Within r²SCAN ΔSCF, a Zn atom (with a share of the trapped electrons; neighbours O at 1.94 and 2.19 Å; nearest metal Zn at 2.51 Å; 3.98 Å from the defect) at interstitial H (charge -1; as a hydroxyl; nearest metals Zn at 2.3 Å, Zn at 2.5 Å, Zn at 2.8 Å, Zn at 3.0 Å and Zn at 3.4 Å) in amorphous gallium-zinc oxide (1:5 Ga:Zn) (remark: not checked against measurements; a learned potential made the glass; metals trap two of the electrons, and in HSE06 such forms are almost never as stable as charge +1; includes a lasting rearrangement of the glass; without the cell's charged background, about 0.2 eV higher per unit of positive charge) is found to have a core-electron binding energy shift ΔCEBE of Zn 2p from the Zn mean in the defect-free film of 0.26 eV.
The band of the symmetric Ir-Al stretch of Al bonded to two C and three Ir (one mode per cell) at the reacting site before the step Cl* + AlMe2* → AlMe2Cl (earlier: AlMe2Cl monomer dissociates at its bond to Cl) on clean Ir(111) surface (lateral cell size 1.0 nm²) was studied in DFT-PBEsol (remark: such values missed their lab check in r2SCAN+rVV10), where its harmonic wavenumber equals 301 cm⁻¹.
the aqueous cleavage of the Si-H bond of Si(SiH3)F2-H (a cluster model of silicon) by NH2O⁻ (3 further explicit waters, etchant at 1 mol/L, associative path) was studied in DLPNO-CCSD(T)/CBS//B3LYP-D4 plus ωB97M-V/SMD solvation (remark: this method missed its lab check; the change with temperature is unreliable), where its per-bond log10 TST rate (rate in s⁻¹) for 1 M etchant at T = 80 °C equals 2.6.
W migration by the vacancy mechanism in ScAl (space group Pm-3m) (on Al's site, paired with a vacancy of Al, rich limits set by the pure elements or spontaneous vacancies, ignoring other compounds) was studied in DFT-r2SCAN (remark: this method missed its lab check; the whole cell distorts, so it may depend on the cell's size; an upper bound; diffusion in real samples may be far faster), where its activation energy for diffusion including vacancy formation in the scandium-rich limit equals 3.56 eV and its activation energy for diffusion including vacancy formation in the aluminum-rich limit equals 4.54 eV.
Within rev-vdW-DF2, an ordered monolayer of the phosphonic acid C18H39O3P (R-PO(OH)2 → RPO3H* + ½ H2, R = octadecyl) on bare (100)-oriented TiN surface (2-molecule cell, 4.48 molecules/nm²) (remark: this kind of calculation missed its lab check; such tilts were far too large) is found to have an average tilt of the tails away from the perpendicular to the surface of 40 °.
CH$_3$ adsorbates on η2-CuAl(001) with Al/Cu termination, b < c < a axis convention (simulation cell of 1.23 nm² in the surface plane) was studied in rev-vdW-DF2 (remark: not checked against measurements), where its adsorption energy per adsorbate averaged over the adlayer, 0.8 per square nanometre, negative if bound equals -2.46 eV, its adsorption energy per adsorbate averaged over the adlayer, 4.1 per square nanometre, negative if bound equals -2.38 eV, its adsorption energy per adsorbate averaged over the adlayer, 5.7 per square nanometre, negative if bound equals -2.28 eV, its adsorption energy per adsorbate averaged over the adlayer, 8.1 per square nanometre, negative if bound equals -2.18 eV and its adsorption energy per adsorbate averaged over the adlayer, 8.9 per square nanometre, negative if bound equals -2.00 eV.
Within PBE0-D3(BJ)//ωB97X-D3(BJ), the product complex formed when Al(N(CH$_3$)$_2$)3 is protonolyzed by N$_2$H$_4$ in the gas phase to Al(N(CH$_3$)$_2$)2(NH$_2$NH) and HN(CH$_3$)$_2$ (singlet state) (remark: not checked against measurements) is found to have an enthalpy relative to the separated reactants at 298 K of -115.3 kJ/mol.
Co(CO)$_3$(NO)(ads) → Co(CO)$_2$(NO)(ads) + CO(ads) on CoSi$_2$(111) (Si termination, I precoverage 5.4 nm⁻²) (simulation cell of 1.12 nm² in the surface plane) was studied in RPBE//rev-vdW-DF2 (remark: DFT didn't follow the whole path), where its transition-state energy referenced to the vapour-phase reactant equals 2.62 eV.
Within r²SCAN+rVV10, a C atom (bonded to 3 H and C) of intact adsorbed EtSH on bare α-Al2O3(1-102) (coverage 0.82 per nm²) (remark: at best metastable, as a reacted form is lower) is found to have a distance from C to its nearest bonded H neighbour of 1.09 Å, a max. C-H bond distance of 1.10 Å, a length of the C–C bond of 1.52 Å and a vertical distance above the highest heavy atom of the adsorbate-free surface of 2.2 Å.
The molybdenum interstitial in rutile titanium dioxide was studied in r²SCAN with HSE06 band edges (remark: a lower state may be missing; less sure for a partly filled d or f shell; an unsure finite-size correction; the host's gap is unsure; the guest may have taken a host atom's site), where its (+6/+4) level relative to the valence band maximum equals 2.31 eV and its (+6/+4) level's depth below the conduction band minimum equals 1.07 eV.
Within r²SCAN+rVV10, Ca and Sn co-doped wurtzite GaN (16.7% and 16.7% of cation sites, respectively) (unstressed, one Ga$_{32}$Ca$_8$Sn$_8$N$_{48}$ SQS, uniform polarity inversion across the flat-layer hexagonal state) is found to have a V/N$_{cation}$ at the transition state of 24.79 Å³, a transition-state c/a ratio of 1.349 and a theoretical VBM–CBM gap (at the transition state) of 0.8 eV.
The band of the Si-O stretch of OH bonded to Si (mixed with the motion of the slab's own bonds; bend of OH bonded to Si; the higher in wavenumber of 2 such; one mode per cell) at the reacting site after the step O-HfI3* + H → O-HfI2* + HI (earlier: HfI4 binds at O-H and loses I as HI) on α-cristobalite SiO$_2$(101) surface with 4.9 single silanol groups per nm² (lateral cell size 1.6 nm²) was studied in DFT-PBEsol (remark: not checked against measurements; the product may have lower forms), where its IR intensity per cell with the field normal to the surface equals 10 km/mol.
An O atom (bonded to 3 In; 3.95 Å from the defect) at interstitial H (charge -1; as H on metal; nearest metals In at 1.9 Å, In at 2.0 Å, Zn at 2.5 Å, In at 3.0 Å and In at 3.6 Å) in amorphous In-Ga-Zn oxide (In:Ga:Zn = 10:1:1) was studied in DFT-r2SCAN (remark: such values missed their lab check; a learned potential made the glass; usually not the lowest form at this charge), where its ¹⁷O NMR quadrupolar coupling parameter C_Q equals 4.92 MHz and its EFG asymmetry parameter η equals 0.19.
Within DFT-HSE06, a titanium dopant on a hafnium site adjacent to an oxygen-site vacancy in zircon-type hafnium silicate (charge -1, spin 1/2, about Cs symmetry, nucleus: O with 1 Si at 1.61 Å, 1 Ti at 2.13 Å and 1 Hf at 2.20 Å, 2.13 Å from the atom with the most spin, mean of 2 alike) (remark: the sign means little, as η is near 1) is found to have an eQV_zz/h at the ¹⁷O nucleus of 2.99 MHz and an EFG asymmetry parameter η of 0.92.
The recoil ejection of F from the surface of initially bare Al(100), then modified (added F: 6.3 per nm²) (kick along the outward normal to the F atom, which has 1 F-Al bond to the surface and is outermost, 1.27 nm² cell at 0 K) was studied in DFT-r2SCAN (remark: this method missed its lab check on differences between elements' cohesive energies), where its energy cost of removing a neutral fluorine atom with all atomic positions fixed equals 7.19 eV.
Within ωB97M-V//ωB97X-D3(BJ), an intermediate in the gas-phase ligand metathesis Ti(CH$_3$)$_3$I + Al(CH$_3$)$_3$ → Ti(CH$_3$)$_4$ + Al(CH$_3$)$_2$I (multiplicity 1, old and new bonds coexisting, off-pathway) (remark: not checked against measurements) is found to have an enthalpy relative to the separated reactants at 298 K of -29.0 kJ/mol.
Within DD-PBE0 on HSE06 geometries, a scandium dopant on a hafnium site adjacent to a silicon dopant on a hafnium site in baddeleyite-type hafnium oxide (charge 0, spin 1/2, about C1 symmetry, nucleus: Hf with 7 O at 2.03 to 2.25 Å, 2.21 Å from the atom with the most spin) (remark: a lower, rearranged state exists; the isotropic part lacks core polarization) is found to have a ¹⁷⁷Hf isotropic hyperfine parameter a$_{iso}$ of -21.3 MHz and a dipolar ¹⁷⁷Hf hyperfine coupling constant T (A∥ = a$_{iso}$ + 2T) of -0.66 MHz.
The reaction Ca* + F* + HCOOH(g) → Ca(HCOO)* + HF(g) at a top Ca atom (originally bonded to 7 F) on CaF$_2$(111) slab (lateral cell area of 1.52 nm²) was studied in rev-vdW-DF2//r²SCAN+rVV10 (remark: not checked against measurements), where its ΔE$_{uptake}$ of the ligand equals 0.18 eV.
Within rev-vdW-DF2, an ordered monolayer of the carboxylic acid C13H23F3O2 (R-COOH → RCOO* + ½ H2, R = 12,12,12-trifluorododecyl) on bare Ta(110) surface (1-molecule cell, 4.35 molecules/nm²) (remark: not checked against measurements) is found to have a φ (uncoated substrate) of 4.98 eV.
Substitutional selenium adjacent to the chlorine interstitial in silicon (global-minimum configuration found for each charge state) was studied in DD-r²SCAN, where its relaxation volume in charge state +1 with the Fermi level at the valence band maximum equals 23.8 Å³, its relaxation volume in charge state +1 with the Fermi level at the conduction band minimum equals 21.1 Å³, its biaxial strain coefficient of the defect formation energy ((001) plane, tensile positive), lowest value over all orientations, charge state +1, Fermi energy at the valence-band edge equals -207 meV/%, its max. slope of formation energy vs. (001) biaxial tensile strain across orientational variants of the defect, q = +1, E$_F$ = VBM equals -176 meV/%, its strain derivative of the defect formation energy for uniaxial stress along [110] (tensile strain positive), charge state +1, E$_F$ at the VBM, minimum over defect orientations equals -214 meV/% and its max ∂E$_{form}$/∂ε for [110] uniaxial stress, tension positive, maximum taken over orientations, charge state q = +1, ε$_F$ = VBM equals 20 meV/%.
Within RPBE//r²SCAN+rVV10, the ligand transfer F* + MoO2Cl2 → Cl* + MoO2FCl, which hands Cl to a top Zn atom (originally bonded to 4 F and 1 O) on fluorinated w-ZnO(10-10) (11.9 F/nm²) (lateral cell area of 1.34 nm²) (remark: not checked against measurements; other bonds change too; the surface is metastable, as it has a lower form) is found to have an adsorption energy of the reactant in the initial state, negative when bound of 0.36 eV, a reaction energy at infinite separation of both reactants and products of -0.40 eV and an energy of reaction from the isolated reactants to the adsorbed products, without desorption of 0.83 eV.
gaseous C2H5Cl (name: chloroethane) was studied in binary-encounter-Bethe (BEB) theory on G0W0 levels//ωB97X-D3(BJ) (remark: not checked against measurements), where its Maxwellian electron-impact ionization rate coefficient at T$_e$ = 2 eV equals 1.5e-16 m³/s, its Maxwellian electron-impact ionization rate coefficient at T$_e$ = 3 eV equals 1.5e-15 m³/s, its Maxwellian electron-impact ionization rate coefficient at T$_e$ = 5 eV equals 1.1e-14 m³/s and its Maxwellian electron-impact ionization rate coefficient at T$_e$ = 10 eV equals 6.3e-14 m³/s.
Within HSE06 on r²SCAN geometries, GaAlAs$_2$ (P-4m2) with a substitutional Be concentration of 6.8×10²⁰/cm³ (6.25% of Al lattice sites) (ordered-alloy model without spin-orbit coupling, periodic arrangement of neutral dopant atoms, undoped bulk r2SCAN cell dimensions) (remark: this method missed its lab check) is found to have a shift of the absorption edge to higher energy of 0.212 eV, a m*$_{opt}$ (holes) of 0.468 m_0 and a bare plasma energy of 1.42 eV.
Within LC-ωPBE-D3(BJ)/SMD//B3LYP-D4, peracetic acid oxidation of the Ge–Ge bond of the Ge model cluster Ge(OH)F$_2$–GeH$_3$ in water (multistep oxidation in 1 M etchant with 3 extra explicit solvent waters) (remark: this method missed its lab check; the change with temperature is unreliable; B3LYP-D4 and ωB97M-V disagree, so the saddle may be misplaced; ωB97M-V's barriers for Ge and SiGe are far above those from measured etch rates) is found to have a per-bond log10 TST rate (rate in s⁻¹) for 1 M etchant at T = 80 °C of -7.5.
CH$_2$CHCHCH_ads → CHCHCHCH_ads + H_ads on aluminum-terminated Ni$_2$Al$_3$(10-11) was studied in RPBE//rev-vdW-DF2, where its intrinsic activation energy of the surface step, from the adsorbed reactant equals 1.31 eV.
Within r²SCAN-D4//ωB97X-D3(BJ), gas-phase ligand exchange between SnH$_2$(CH$_3$)$_2$ and BH$_3$ to form SnH$_3$(CH$_3$) and BH$_2$CH$_3$ (remark: not checked against measurements) is found to have a singlet TS enthalpy relative to isolated reactants (T = 298 K) of 16.2 kJ/mol.
Within HSE06 on r²SCAN geometries, an O atom (bonded to 2 Ga and 1 Zn; 3.60 Å from the defect) at interstitial H (charge -1; as a hydroxyl; nearest metals Ga at 2.4 Å, In at 2.7 Å, Ga at 3.0 Å, Ga at 3.3 Å and Ga at 3.4 Å) in amorphous In-Ga-Zn oxide (In:Ga:Zn = 1:4:1) (remark: such values missed their lab check; a learned potential made the glass; metals trap two of the electrons, and in HSE06 such forms are almost never as stable as charge +1; includes a lasting rearrangement of the glass) is found to have a ¹⁷O NMR quadrupolar coupling parameter C_Q of 3.42 MHz.
ZrO$_2$ in the polar orthorhombic (Pca2₁) phase with anion-site N (3.12%) and compensating vacancies on 1.56% of the O sites (film normal (111), +2% biaxial strain, Zr$_{32}$O$_{61}$N$_2$ supercell, collective polarization reversal through Pbcm (No. 57), oxygen crossing the cation planes) was studied in DFT (LDA) (remark: the same calculation in r2SCAN+rVV10 missed its lab check; real films switch at far lower fields), where its intrinsic coercive field for forward switching, from the steepest slope of the energy path equals 16.9 MV/cm and its E$_c$ (intrinsic, max. path slope, backward) equals 16.6 MV/cm.
Zn2SnO4 (P4122) with F on 1.56% of the O sites (7.7×10²⁰ cm⁻³) (periodic array of neutral dopants, site beside 3 Zn and 1 Sn, at the undoped r2SCAN lattice, site symmetry 1, no spin-orbit coupling) was studied in DFT-r2SCAN (remark: not checked against measurements; another form is close in energy, and other methods may prefer it), where its number of free electrons per dopant atom equals 1.
Within PBEsol ΔSCF on r²SCAN+rVV10 geometries, a surface Si atom (bonded to 3 N, and to O of the adsorbate; 0.3 Å below the adsorbate-free surface's top heavy atom) beside the adsorbed product of the step AlMe2(OiPr) → AlMe(OiPr)* + Me* on pristine (0001) facet of β-phase Si$_3$N$_4$ (at a coverage of 0.67/nm²) (remark: its lab check passed, but had no case like this; the surface is metastable, as it has a lower form; the product may have lower forms) is found to have an E$_B$(Si 2p3/2) (adsorbate-free surface E$_{vac}$ = 0, calibrated to one experimental line) of 106.84 eV and a Si 2p3/2 binding energy shift relative to the substrate peak of 0.12 eV.
Within r²SCAN ΔSCF, an O atom (bonded to 4 Hf at 2.09 to 2.49 Å; 3.9 Å from the defect's centre; 4.2 Å into the amorphous HfO2 from the electrode's outer plane) at interstitial O (1.2 Å outside the electrode's outer plane) in a stack of Ti$_3$AlC(001)/a-HfO$_2$/Ti$_3$AlC(001) stack (remark: atoms' shifts narrowly missed their lab check; one small model of the interface; includes a wider rearrangement of the stack; the stack's own moments are left out; the oxide's binding energies are probably too high) is found to have an O 1s CEBE (zero at E$_F$, scale calibrated to one measured line) of 531.57 eV.
The band of the rock of CH3 bonded to N (the 3rd highest in wavenumber of 3 such; one mode per cell) at the reacting site after the step Hf(NMe2)4 → Hf(NMe2)3* + NMe2* on bare GaN(10-10) (1.0 nm² cell) was studied in DFT-PBEsol (remark: not checked against measurements; the product may have lower forms), where its IR intensity per cell with the field normal to the surface equals 0.2 km/mol.